Calculated properties

compound	symmetry	system	functional	remark	result
CdAl₂SiAs₄	P4̄2m, #111	-	r2SCAN+rVV10	-	E_form -0.3 eV/atom
ordered Cs₀.₂₅Rb₀.₇₅CdCl₃	Im3̄, #204	-	r2SCAN+rVV10	-	cell volume per atom 28 A^3/atom
La₁₁Cr₄ThN₂₀	Cm, #8	-	DFT-r2SCAN	-	volumetric mass density 7.05 g/cm3; signed distance to the hull of all other phases (positive above) 2 meV/atom; cohesive energy 5.84 eV/atom; Fermi-level density of states 0.18 per eV per atom
Zn₁₆PdSn₇O₃₂	C2/m, #12	-	r2SCANh	-	volumetric mass density 6.49 g/cm3
Zn₃BeTe₄	P4̄3m, #215	(100) surface	DFT-r2SCAN	-	surface energy γ 0.5 J m-2
Pt₃Cu₄Be₁₆Ge	R3m, #160	-	DFT-r2SCAN	-	volumetric mass density 7.76 g/cm3; signed distance to the hull of all other phases (positive above) 59 meV/atom; cohesive energy 4.37 eV/atom; Fermi-level density of states 0.11 per eV per atom
Pb₃Ti₂O₇	Cmc2₁, #36	-	HSE06+D3	-	calculated E_g 3.4 eV
Cu₃O₂(O₂)	P1̄, #2	-	r2SCAN+U+rVV10	-	largest atom-resolved magnetic moment 0.64 μ_B; J_s 0.00 T; FM stabilisation energy against the most favourable competing order -47 meV per magnetic atom
Co₈Ga	I4/mmm, #139	-	DFT-r2SCAN	-	cell volume per atom 11 A^3/atom
Fe₂Co₂Al₇	C2/m, #12	-	DFT-r2SCAN	-	mean E_vac for a set of vacancies 1.04 eV
CaAgZnAs₂	P3m1, #156	-	DFT-r2SCAN	-	volumetric mass density 5.58 g/cm3; signed distance to the hull of all other phases (positive above) 102 meV/atom; cohesive energy 3.01 eV/atom; Fermi-level density of states 0.36 per eV per atom
Ta2VO3(AsO4)3	P-1	-	r2SCAN+D4	-	total magnetic moment per atom 0.0 Bohr magnetons per atom
Ga₅Al₄SbAs₆P₂	Imm2, #44	H interstitial	a hydrogen-like model (on r2SCAN's band mass)	a hydrogen-like estimate	acceptor charge transition level referenced to the VBM 0.02 eV; deepest defect energy level (above the VBM or below the CBM, whichever is closer) 0.02 eV
W₂MoN₃	P4/mmm, #123	(110) surface	DFT-r2SCAN	-	workfunction 4.0 eV
MgNi₂O₄	I4₁/amd, #141	-	r2SCAN+U	-	B_0 168 GPa
Li4WO5	I4	(110) surface	DFT-r2SCAN	-	surface energy γ 0.6 J m-2
stannite Cu2HgSiTe4	I-42m	(001) surface	r2SCAN+rVV10	-	surface energy γ 0.5 J m-2
W₂Re	C2/m, #12	-	DFT-r2SCAN	-	B_0 337 GPa
LiSrYbAlSbSe₂	P6₃/mmc, #194	-	DFT-r2SCAN	-	volumetric mass density 5.20 g/cm3; signed distance to the hull of all other phases (positive above) 43 meV/atom; cohesive energy 3.85 eV/atom
W₁₂C₁₂H	P6̄m2, #187	-	DFT-r2SCAN	-	volumetric mass density 15.48 g/cm3; cohesive energy 7.72 eV/atom; Fermi-level density of states 0.085 per eV per atom
Hf₂ZnGa₃	Cmmm, #65	-	DFT-r2SCAN	-	G-modulus 73 GPa; tensile modulus 181 GPa
La₂WO₆	P2₁2₁2₁, #19	(210) surface, against: InP	HSE06, as a correction to r2SCAN	-	ionization energy (HSE06) 7.13 eV; HSE06 electron affinity 2.36 eV
LiV₆O₇	R3̄, #148	-	DFT-r2SCAN	-	volumetric mass density 5.30 g/cm3; signed distance to the hull of all other phases (positive above) 22 meV/atom; cohesive energy 5.87 eV/atom; Fermi-level density of states 0.48 per eV per atom
ordered MgTe₀.₂Se₀.₈	I4/mmm, #139	-	DFT-r2SCAN	-	B_0 61 GPa